Simulation summary

Crystal & Symmetry & System & Method & Remark & Result \\
\hline
amorphous In-Ga-Zn oxide (In:Ga:Zn = 1:3:6) & - & Ga atom (bonded to 4 O at 1.82 to 1.91 Å), defect-free, quenched sample 1 & HSE06 on r2SCAN geometries & such values missed their lab check; a learned potential made the glass & ⁷¹Ga quadrupolar coupling constant C_Q 12.4 MHz \\
V_O defect in amorphous In-Zn oxide, In/Zn = 1/3 & - & 153-atom cell, configuration 5 & HSE06 & a learned potential made the glass; not checked against measurements; the RPA puts such levels lower in energy & depth of the thermodynamic transition level ε(+2/0) below the CBM, using the most stable site for each charge -0.07 eV \\
slab model of the orthorhombic Pca21 Hf$_{0.5}$Zr$_{0.5}$O$_{2}$ (001) surface (free-standing, 12 cation layers) & - & polar axis: c, ordering: alternate Hf/Zr planes, supercell: 1×2, O²⁻ transferred from negative to positive face: 1 per 53 Å² & r2SCAN+rVV10 & not checked against measurements & mean M–(μ_2-O) bond distance on the face with negative bound charge 1.97 Å; average Bader charge of O bonded to 2 cations at the negative polar face -1.23 e; mean M–(μ_3-O) bond distance on the face with negative bound charge 2.15 Å; average Bader charge of O bonded to 3 cations at the negative polar face -1.35 e \\
atomic Cl adsorbed on amorphous Si2N2O with 1.7 NH2, 3.4 OH and 3.4 NH per nm² & - & 0.85/nm² coverage & r2SCAN+rVV10 & one small patch, and a learned potential made the glass; the surface is metastable, as it has a lower form & net QTAIM charge of the adsorbate -0.45 e; ΔE$_{vac}$ on adsorption 0.54 eV; adsorbate spin magnetic moment from Hirshfeld partitioning (absolute value) 0.47 Bohr magnetons \\
slab model of the orthorhombic Pca21 HfO$_{2}$ (001) surface (free-standing, 5 cation layers) & - & polar axis: c, adsorbates: none, face labels: as-cut polarization & r2SCAN+rVV10 & this method missed its lab check; the film left that phase as it relaxed, and what it became depends on the search & cation interlayer relaxation Δd_1,2 vs. bulk (counted from the P+ surface) 5.2 %; cation interlayer relaxation Δd_2,3 vs. bulk (counted from the P+ surface) 5.2 %; cation interlayer relaxation Δd_3,4 vs. bulk (counted from the P+ surface) 4.2 %; cation interlayer relaxation Δd_4,5 vs. bulk (counted from the P+ surface) 8.4 % \\
a-InGaZnO$_{4}$ (cooling rate 270 K/ps) & - & Ga atom (bonded to 4 O; 3.50 Å from the defect) at an O vacancy (charge 0; the missing O was bonded to 2 In and 1 Ga; nearest metals In at 1.7 Å, In at 1.8 Å, Ga at 2.4 Å, Ga at 3.5 Å and In at 3.7 Å) & HSE06 on r2SCAN geometries & such values missed their lab check; a learned potential made the glass; includes a lasting rearrangement of the glass & ⁷¹Ga quadrupolar coupling constant C_Q 24.3 MHz \\
amorphous oxide with a metal composition of In:Ga:Zn = 2:2:1 & - & O atom (bonded to 3 In and 1 Ga; to 3 In without the defect; 3.05 Å from the defect) at interstitial H (charge +1; as a hydroxyl; nearest metals Ga at 2.3 Å, Zn at 2.5 Å, Zn at 2.9 Å, In at 3.0 Å and In at 3.1 Å) & r2SCAN & not checked against measurements; a learned potential made the glass; without the cell's charged background, about 0.2 eV higher per unit of positive charge; with the core hole its sign may differ & O 1s XPS binding energy shift (initial-state approximation) referenced to the mean of all O sites in the defect-free film 0.17 eV; O 1s binding energy shift in the initial-state approximation, relative to the same atom without the defect 0.54 eV \\
gas-phase dissociation HfBr(NMe2) → Hf(NMe2) + Br & - & - & ωB97M-V//ωB97X-D3(BJ) & not checked against measurements; the spin-orbit correction may lower a closed shell slightly too much & dissociation energy at 0 K 4.46 eV \\
HF$_{2}$⁻-mediated Si–Ge bond scission in the SiGe model cluster Si(OH)$_{3}$-GeH$_{3}$ in water & - & with 3 extra explicit water molecules and 1 M etchant, via an associative route & ωB97M-V/C-PCM//B3LYP-D4 & this method missed its lab check; in ωB97M-V/SMD it lies below a neighboring minimum, so is no barrier from that side & Gibbs free energy of TS3 (H transfer) relative to the separated reactants at 25 °C 11.4 kJ/mol \\
atomic Co adsorbed on Si-terminated CoSi2(111) precovered with 16.1 Si per nm² & - & 1.12 nm² cell & rev-vdW-DF2 & this method missed its lab check on clean surfaces & formation energy with solid elemental Co as reference 0.42 eV; adsorption energy relative to that on the clean surface (positive = destabilized) 0.66 eV \\
amorphous oxide with a metal composition of In:Ga:Zn = 1:3:2 & - & O atom (bonded to 2 Ga and 1 Zn; 3.65 Å from the defect) at interstitial H (charge -1; as H on metal; nearest metals Ga at 1.5 Å, Zn at 2.6 Å, Ga at 3.0 Å, Ga at 3.0 Å and Ga at 3.1 Å) & r2SCAN & such values missed their lab check; a learned potential made the glass; usually not the lowest form at this charge & ¹⁷O C_Q 4.36 MHz; η$_{Q}$ 0.85 \\
AgMo$_{6}$S$_{8}$ Chevrel phase & - & DFT-r2SCAN optimised crystal structure & r2SCAN & - & G/A (ballistic) across (0001) 0.249 ×10¹⁵ S/m²; G/A (ballistic) across (10$\bar{1}$0) 0.209 ×10¹⁵ S/m²; G/A (ballistic) across (11$\bar{2}$0) 0.209 ×10¹⁵ S/m²; G/A (ballistic) across (10$\bar{1}$1) 0.217 ×10¹⁵ S/m² \\
clean Si$_{0.5}$Ge$_{0.5}$(100) with the p(2×2) buckled-dimer reconstruction & - & recoil ejection of Ge from the surface, kick 50° from the outward normal at a random open azimuth to the Ge atom, which has 2 Ge-Ge and 1 Ge-Si bonds to the surface and is outermost, 1.22 nm² cell at 0 K & r2SCAN & not checked against measurements & E$_{removal}$ (neutral Ge to infinite separation, unrelaxed) 5.47 eV \\
amorphous Ga-Zn oxide (Ga:Zn = 5:1) & - & O atom (bonded to 3 Ga; 3.16 Å from the defect) at interstitial H (charge -1; as H on metal; nearest metals Ga at 1.7 Å, Ga at 2.0 Å, Ga at 2.5 Å, Zn at 2.9 Å and Ga at 3.1 Å) & HSE06 on r2SCAN geometries & such values missed their lab check; a learned potential made the glass; usually not the lowest form at this charge & ¹⁷O C_Q 4.82 MHz \\
N in place of one Si atom 0.3 Å below the Si-terminated C49-TiSi2(021) surface & - & axes a < c < b, N relaxes off the site & rev-vdW-DF2 & the real surface would probably be partly covered by its own adatoms & perpendicular height of nitrogen measured from the outermost atoms of the clean surface 0.00 Å; off-site displacement of N 1.94 Å; closest nitrogen–silicon contact distance 1.75 Å; closest nitrogen–titanium contact distance 1.99 Å; q$_{Bader}$(N) -1.65 e; largest atomic displacement in the host lattice 0.24 Å \\
adlayer of NH$_{3}$ on the Si-terminated (011) surface of MnP-type RhSi (lattice parameters b < a < c) & - & periodic surface cell of 1.58 square nanometres & optB88-vdW//rev-vdW-DF2 & not checked against measurements & average adsorption energy per adsorbate at a coverage of 0.6 nm⁻² (negative if bound) -1.14 eV; average adsorption energy per adsorbate at a coverage of 2.5 nm⁻² (negative if bound) -0.97 eV; average adsorption energy per adsorbate at a coverage of 3.8 nm⁻² (negative if bound) -0.79 eV \\
NiSi & #62 & free-standing 0.84 nm thick (001) film, slab of 12 atomic layers cleaved to leave Si 0.59 Å above the underlying Ni plane on each face, upper face carrying an ordered array of 5.9 H adatoms per nm² & r2SCAN & not checked against measurements & [E(slab + n H) − E(slab) − (n/2) E(H$_{2}$)]/n without ZPE -0.57 eV \\
gas-phase ion-pair formation e⁻ + AlMe(NiPr2) → Al(NiPr2)⁺ + CH3⁻ + e⁻ & - & - & ωB97M-V//ωB97X-D3(BJ) & not checked against measurements & thermodynamic threshold (T = 0 K) 8.93 eV \\
amorphous In-Zn oxide (In:Zn = 1:2) & - & O atom (bonded to 1 In and 3 Zn at 1.91 to 2.12 Å), defect-free, quenched sample 1 & r2SCAN & such values missed their lab check; a learned potential made the glass & ¹⁷O C_Q 2.83 MHz; η$_{Q}$ 0.09 \\
transition state for gas-phase oxidative addition of Si$_{2}$H$_{6}$ to Rh(CH$_{2}$CHCH$_{2}$)(CO) to give Rh(CH$_{2}$CHCH$_{2}$)(SiH$_{3}$)$_{2}$(CO) & - & reaction path with spin multiplicity 1 & ωB97X-D3(BJ) & - & imaginary frequency magnitude 135 1/cm; bond length d_Rh–H of the additional bond between the two reacting species 1.96 Å; order of the additional rhodium-hydrogen bond between the two reacting species from Mayer analysis 0.22; q$_{Hirshfeld}$ (first reactant fragment) 0.11 e \\
the gas-phase protolysis MoOCl4 + CH3OH → MoO(CH3O)Cl3 + HCl & - & - & ωB97M-V//ωB97X-D3(BJ) & this method missed its lab check on transition metals' reaction enthalpies & H(products) − H(reactants) at 298 K -42.2 kJ/mol; Gibbs free energy of reaction at 100 °C and 1 bar -36.6 kJ/mol; Gibbs free energy of reaction at 200 °C and 1 bar -35.0 kJ/mol; Gibbs free energy of reaction at 300 °C and 1 bar -33.4 kJ/mol; Gibbs free energy of reaction at 400 °C and 1 bar -32.0 kJ/mol \\
reaction Ru(cymene)(chd)* + O* → Ru(cyclo[CH2CHCHCHCHCH])(cymene)* + OH* on Ru(0001) & - & chd: 1,3-cyclohexadiene, cymene: p-cymene & harmonic transition-state theory on RPBE//rev-vdW-DF2 & - & log10 of the forward rate coefficient in s⁻¹ per surface site at 200 °C, for unit coverages of the reactants 1.5; log10 of the forward rate coefficient in s⁻¹ per surface site at 300 °C, for unit coverages of the reactants 3.5; log10 of the forward rate coefficient in s⁻¹ per surface site at 400 °C, for unit coverages of the reactants 4.9; base-10 logarithm of the per-site reverse rate constant in s⁻¹ at 300 °C and unit coverages -2.3 \\
reaction Rh(cod)(Cp)* → Rh(Cp)* + cod* on Rh(111) precovered with 5.7 NH per nm² & - & 1.57 nm² cell, cod: 1,5-cyclooctadiene & optB88-vdW//rev-vdW-DF2 & the same calculation in rev-vdW-DF2 missed its lab check on clean surfaces' barriers; DFT didn't follow the whole path; it binds differently on the clean surface; the clean surface's value is doubtful & change in apparent activation energy relative to the clean surface, both measured from the gas phase 0.87 eV \\
aqueous reaction between H$_{3}$PO$_{4}$ and Si(OH)$_{3}$-CH$_{2}$SiH$_{3}$ (a cluster analogue of SiC or SiCO) that breaks the Si–C linkage & - & 1 M etchant, +3 explicit H2O, dissociative route & ωB97M-V/C-PCM//B3LYP-D4 & this method missed its lab check; the change with temperature is unreliable & log10 of the pseudo-first-order Eyring rate constant per bond in s⁻¹ at 80 °C and 1 mol/L etchant -10.7; log10 of the pseudo-first-order Eyring rate constant per bond in s⁻¹ at 160 °C and 1 mol/L etchant -8.2 \\